Computed values

The reaction Hf* + 4 Cl* + 3 CF3COOH(g) → Hf vacancy + HfCl(CF3COO)3(g) + 3 HCl(g) at a top Hf atom (originally bonded to 4 O and 3 Cl) on chlorinated monoclinic HfO2(-111), with 9.2 Cl per nm² (1.31 nm² cell) was studied in r²SCAN+rVV10 (remark: this method missed its lab check on which materials etch; includes the strain of a crowded layer; may include a rearrangement of the surface), where its overall reaction energy per atom removed equals 1.44 eV. A Zn atom (bonded to 5 O; 3.83 Å from the defect) at an O vacancy (charge +2; the missing O was bonded to 1 In, 2 Ga and 1 Zn; nearest metals Zn at 2.4 Å, Ga at 2.5 Å, In at 2.8 Å, Ga at 2.9 Å and Ga at 3.5 Å) in a-In–Ga–Zn–O with cation ratio In:Ga:Zn = 3:2:1 was studied in r2SCAN meta-GGA (remark: not checked against measurements; a learned potential made the glass; without the cell's charged background, about 0.2 eV higher per unit of positive charge; with the core hole its sign may differ), where its initial-state Zn 1s binding-energy shift (relative to its element's mean in the defect-free film) equals -0.06 eV and its initial-state Zn 1s binding-energy shift (relative to the same atom without the defect) equals -0.04 eV. F on O's site next to P on Si's site in HfSiO4 (I41/amd) (charge -1, spin 1/2, about C1 symmetry, nucleus: Si with 4 O at 1.66 to 1.74 Å and 1 P at 2.45 Å, 2.45 Å from the atom with the most spin) was studied in HSE06 hybrid DFT (remark: this charge is never the stable one), where its net spin on the atom (in its Voronoi cell) equals 0.034 electrons, its net s spin on the atom (in its PAW sphere) equals 0.004 electrons, its net p spin on the atom (in its PAW sphere) equals 0.010 electrons and its net d spin on the atom (in its PAW sphere) equals 0.005 electrons. Within PBE0-D3(BJ)/SMD//B3LYP-D4, the aqueous cleavage of the Si-O bond of Si(OSiH3)F2-OSiH3 (a cluster model of SiO2) by HF2⁻ (1 further explicit water, etchant at 1 mol/L, a second alternative to the lowest path found, associative path) (remark: this method missed its lab check; with so few waters the barrier may be far off) is found to have a Gibbs energy barrier at 25 °C (largest rise from the reactants or any minimum reached first) of 53.9 kJ/mol. An ordered monolayer of the phosphonic acid C6H2F5O3P (R-PO(OH)2 → RPO3H* + H*, R = pentafluorophenyl, H* on a surface anion) on bare monoclinic ZrO2(-111) (3.38 molecules per nm², 3 per cell) was studied in BEEF-vdW on rev-vdW-DF2 geometries (remark: this kind of calculation missed its lab check; such changes were mostly too negative; protons moved, so the layer isn't quite the equation's product), where its change in work function on coating (the step in the vacuum level, with no band bending) equals 0.49 eV. Within r2SCAN meta-GGA, ZnTe (F-43m) (in tension along [110], other stresses relaxed) is found to have a true tensile stress (at 15% tensile strain) of 6.60 GPa, a true tensile stress (at 17.5% tensile strain) of 7.06 GPa, a true tensile stress (at 20% tensile strain) of 7.40 GPa, a true tensile stress (at 22.5% tensile strain) of 7.57 GPa, a true tensile stress (at 25% tensile strain) of 7.68 GPa and a true tensile stress (at 27.5% tensile strain) of 7.70 GPa. the reaction Rh(EtCp)(CO)2* → Rh(EtCp)(CO)* + CO* on Rh(111) precovered with 5.7 NH per nm² (1.57 nm² cell) was studied in harmonic transition-state theory on rev-vdW-DF2 (remark: this method missed its lab check on clean surfaces' barriers; may be too fast, as any rise to the separated fragments isn't counted), where its log10 of the forward rate constant in s⁻¹ (200 °C) equals 10.9, its log10 of the forward rate constant in s⁻¹ (300 °C) equals 11.3, its log10 of the forward rate constant in s⁻¹ (400 °C) equals 11.5 and its log10 of the reaction probability per collision from the gas (300 °C, if the layer doesn't block it) equals 0.0. the aqueous cleavage of the Si-O bond of SiH(SiH3)2-OH (a cluster model of silicon) by F⁻ (3 further explicit waters, etchant at 1 mol/L, associative path) was studied in LC-ωPBE-D3(BJ)/SMD//B3LYP-D4 (remark: this method missed its lab check), where its Gibbs energy of the product complex relative to the separated reactants (25 °C) equals 94.6 kJ/mol. the reaction Ni(Me-amd)2* → Ni(CH3NC(CH3)NCH2)(Me-amd)* + H* on Al/Ni-terminated NiAl(110) precovered with 12.2 Al per nm² (1.64 nm² cell, Me-amd: N,N'-dimethylacetamidinate) was studied in harmonic transition-state theory on rev-vdW-DF2 (remark: this method missed its lab check on clean surfaces' barriers; the surface itself rearranges; an adsorbed state may be short-lived; may be too fast, as any rise to the separated fragments isn't counted), where its log10 of the forward rate constant in s⁻¹ (200 °C) equals -3.4, its log10 of the forward rate constant in s⁻¹ (300 °C) equals -0.5 and its log10 of the forward rate constant in s⁻¹ (400 °C) equals 1.6. Within ωB97X-D3(BJ), the bimolecular oxidative-addition reaction between Ir(CH2CHCH2)(CO)3(g) and CH3OH(g) producing IrH(CH2CHCH2)(CH3O)(CO)3(g) is found to have a O-H distance (broken bond, in the product) of 2.60 Å, a O-H Mayer bond order (broken bond, in the product) of 0.00, a Ir-O distance (new bond in the product) of 2.03 Å, a Ir-O Mayer bond order (new bond in the product) of 0.65, a Ir-H distance (new bond in the product) of 1.60 Å and a Ir-H Mayer bond order (new bond in the product) of 0.83. The reaction AsH2* → AsH* + H* (decomposition of an adsorbed fragment; the group's H moves to a surface P atom that is three or more bonds from its site) at two bonded surface atoms (In-AsH2 and P-H) on otherwise clean InP(110) (1.47 nm² cell) was studied in r²SCAN+rVV10 (remark: not checked against measurements), where its reaction energy equals 0.58 eV. Within r²SCAN+rVV10//rev-vdW-DF2, SiH2I2 on Si-precovered (11.8 nm⁻²), Si-terminated TaSi2(10-12) (1.53 nm² cell) (remark: the same calculation in rev-vdW-DF2 missed its lab check on clean surfaces) is found to have an adsorption energy (negative if bound) of -0.68 eV. Within HSE06 on r²SCAN geometries, an O atom (bonded to 2 In and 1 Ga; 3.72 Å from the defect) at an O vacancy (charge +2; the missing O was bonded to 4 In; nearest metals In at 2.2 Å, In at 2.4 Å, In at 2.6 Å, Ga at 2.7 Å and In at 2.8 Å) in a-In–Ga–Zn–O with cation ratio In:Ga:Zn = 2:3:1 (remark: such values missed their lab check; a learned potential made the glass) is found to have a quadrupole coupling C_Q of ¹⁷O of 5.97 MHz. Within r2SCAN meta-GGA, a Ga atom (bonded to 5 O; 3.07 Å from the defect) at interstitial H (charge +1; as a hydroxyl; nearest metals Ga at 2.5 Å, Ga at 2.5 Å, Ga at 2.7 Å, Ga at 2.9 Å and Ga at 3.1 Å) in amorphous Ga2O3 (remark: such values missed their lab check; a learned potential made the glass) is found to have a quadrupole coupling C_Q of ⁷¹Ga of 20.7 MHz and a field-gradient asymmetry η of 0.83. Within ωB97X-D3(BJ), the gas-phase abstraction Pt(CH3)3Cp + NH2 → Pt(CH2)(CH3)2Cp + NH3 is found to have a reaction entropy at 298 K and 1 bar of 5.0 J/(mol K) and a zero-point contribution to the reaction enthalpy of 3.1 kJ/mol. Within r2SCAN meta-GGA, He(i) diffusion in CoAl (Pm-3m) (at the highest saddle for diffusion in three dimensions, He next to 1 Al and 1 Co) (remark: run without spin, though r2SCAN would give the crystal moments; rough, from a coarse k-mesh) is found to have a relaxation volume of 9.6 Å³. Within transition-state theory with Eckart tunneling on ωB97M-V//ωB97X-D3(BJ), the gas-phase proton-transfer reaction Ta(NH2)I4 + NH3 → Ta(NH2)2I3 + HI (remark: this method missed its lab check on rates) is found to have a log10 of the rate constant in cm³ molecule⁻¹ s⁻¹ (100 °C, high-pressure limit) of -16.6, a log10 of the rate constant in cm³ molecule⁻¹ s⁻¹ (200 °C, high-pressure limit) of -15.9, a log10 of the rate constant in cm³ molecule⁻¹ s⁻¹ (300 °C, high-pressure limit) of -15.4 and a log10 of the rate constant in cm³ molecule⁻¹ s⁻¹ (400 °C, high-pressure limit) of -15.1. Within r²SCAN+rVV10//rev-vdW-DF2, adsorbed CH2CCH on Pt(111) (remark: the same calculation in rev-vdW-DF2 missed its lab check) is found to have a formation energy (against CH4(g) and H2(g)) of 2.88 eV. the reaction Al(C2H5)3* → Al(C2H5)2* + C2H5* on Al-terminated Al3Ta(110) whose surface already holds 5.0 C2H5 per nm² (1.4 nm² cell) was studied in harmonic transition-state theory on r²SCAN+rVV10//rev-vdW-DF2 (remark: the same calculation in rev-vdW-DF2 missed its lab check on clean surfaces' barriers; the layer rearranges into a higher form than its reference, and a lower one may exist; no saddle, and the path may rise further; may be too fast, as any rise to the separated fragments isn't counted), where its log10 of the reaction probability per collision from the gas (300 °C, if the layer doesn't block it) equals -18.6. The recoil ejection of Zn from the surface of bare zinc-blende ZnS(110) (kick along the outward normal to the Zn atom, which has 3 Zn-S bonds to the surface and lies 0.56 Å below the highest atom, 1.22 nm² cell at 0 K) was studied in r2SCAN meta-GGA, where its mean length of its Zn-S bonds to the surface (before the kick) equals 2.26 Å, its Bader charge of the kicked Zn (before the kick) equals 0.90 e and its mean Bader charge of the S bonded to it (before the kick) equals -0.90 e. Within ωB97X-D3(BJ), the gas-phase oxidative addition Rh(EtCp) + H2O → RhH(EtCp)(OH) is found to have a Hirshfeld charge on the Rh in the product of 0.33 e. Ag on Hf's site in HfZrO4 (Pc) (polar orthorhombic phase, Hf and Zr in alternate (001) planes, charge -2, spin 1/2, about C1 symmetry, nucleus: Zr with 7 O at 2.05 to 2.24 Å, 3.44 Å from the atom with the most spin) was studied in HSE06 hybrid DFT (remark: hardly checked against measurements for such a metal; the isotropic part is numerically unsure by about 3 MHz; the isotropic part lacks core polarization), where its isotropic ⁹¹Zr hyperfine coupling a equals 2.64 MHz. Within r²SCAN + T-matrix and Boltzmann transport, W(Si) in zinc blende GeSi (ordered model, charge -1, 1 unpaired electron, no free-carrier scattering) (remark: this method missed its lab check on dopants that give free carriers; leaves out scattering by the defect's spin or reorientation; the real, disordered material conducts heat much less well; the force constants are rough; sensitive to a small gap between the defect's levels) is found to have a lattice thermal conductivity at 300 K (1e17 defects/cm³) of 126 W/(m K), a lattice thermal conductivity at 300 K (1e18 defects/cm³) of 113 W/(m K), a lattice thermal conductivity at 300 K (1e19 defects/cm³) of 76.5 W/(m K), a lattice thermal conductivity at 300 K (1e20 defects/cm³) of 33.2 W/(m K) and a lattice thermal conductivity at 300 K (1e21 defects/cm³) of 10.8 W/(m K). Mo at the coincidence boundary between Rh (111) and hexagonal wurtzite AlN (000-1) terminated by N (one solute atom per 0.75 nm², matched at 4:3 surface cells, rotated by 30°, AlN strained by -0.1% and -0.1%) was studied in DFT (PBEsol) (remark: the same calculation in r2SCAN missed its lab check; an idealized interface, with no sites tried inside the AlN), where its Rice-Wang change in the work of separation per solute atom (negative if embrittling) (solute on the Rh fracture surface) equals -0.09 eV. Within DD-r²SCAN, the F(O)–V(In) complex in bixbyite In2O3 (on the In site with 6 O neighbours at a mean 2.19 Å, net spin 1 μB at charge +1 and 0 μB at charge 0) (remark: one charge is never the lowest (negative U); the host also self-traps holes; such barriers missed their lab check, and real ones can be far lower) is found to have a Marcus capture barrier (hole capture at charge 0) of 0.11 eV. the reaction Ir(CH2CHCH2)3* → Ir(CH2CHCH2)2(CH2CCH2)* + H* on Ir(111) precovered with 7.4 O per nm² (1.61 nm² cell) was studied in rev-vdW-DF2 (remark: this method missed its lab check on clean surfaces' barriers; the barrier may be far too high, as the path may not begin at the reactant's lowest pose; any barrier to entering the layer is left out), where its energy of the transition state relative to the gas-phase reactant equals -0.52 eV. The C(N)–Li(Al) complex in AlN (charge -2, spin 1/2, about C3v symmetry, nucleus: Al with 1 C at 1.89 Å and 3 N at 1.89 to 1.94 Å, 1.89 Å from the atom with the most spin, mean of 3 alike) was studied in HSE06 hybrid DFT (remark: the isotropic part lacks core polarization), where its isotropic ²⁷Al hyperfine coupling a equals -33.4 MHz and its axial ²⁷Al hyperfine coupling b (A∥ = a + 2b) equals 1.80 MHz. Within LAK on r²SCAN geometries, an H atom (neighbours Ga at 1.63 Å (which has 4 O), Ga at 1.81 Å (4 O); nearest O at 2.31 and 2.47 Å) at an O vacancy with one H 2.1 Å away (charge -1; as H on metal; the missing O was bonded to 3 Ga; the metals nearest to the vacant site are Ga at 1.5 Å, Ga at 1.7 Å, Ga at 2.5 Å, Ga at 3.5 Å and Zn at 3.5 Å) in gallium zinc oxide (amorphous, 5 Ga per 1 Zn) (remark: such values missed their lab check, which had only other elements; a learned potential made the glass; metals trap two of the electrons) is found to have a quadrupole coupling C_Q of ²H of 0.075 MHz and a field-gradient asymmetry η of 0.34. The C(Si)–Na(i) complex in quartz (SiO2) (P3_221) (charge 0, spin 1/2, about C1 symmetry, nucleus: Si with 4 O at 1.61 to 1.62 Å, 2.9 Å from the atom with the most spin) was studied in r²SCAN on HSE06 geometries, where its net spin on the atom (in its Voronoi cell) equals 0.020 electrons. Within r2SCAN meta-GGA, an O atom (bonded to 2 In and 2 Ga; 3.65 Å from the defect) at an O vacancy (charge +2; the missing O was bonded to 1 In and 2 Ga; nearest metals Ga at 2.1 Å, In at 2.1 Å, Ga at 2.2 Å, Ga at 2.6 Å and Ga at 3.4 Å) in amorphous In-Ga oxide (In:Ga = 1:2) (remark: such values missed their lab check; a learned potential made the glass; the sign means little, as η is near 1) is found to have a quadrupole coupling C_Q of ¹⁷O of -1.45 MHz and a field-gradient asymmetry η of 0.96. Within r2SCAN meta-GGA, Y(Nb) in ferroelectric LiNbO3 (R3c) is found to have a Bader charge of the Y atom (defect charge 0) of 2.26 e. The C(Al)–Ca(Al) complex in alpha-Al2O3 (R-3c) (charge -1, spin 1/2, about C1 symmetry, nucleus: O with 1 C at 1.35 Å and 2 Al at 1.89 to 2.08 Å, 1.35 Å from the atom with the most spin) was studied in r²SCAN on HSE06 geometries (remark: in a test radical the isotropic part was over 25% off the all-electron value), where its isotropic ¹⁷O hyperfine coupling a equals -46.2 MHz and its axial ¹⁷O hyperfine coupling b (A∥ = a + 2b) equals -12.9 MHz.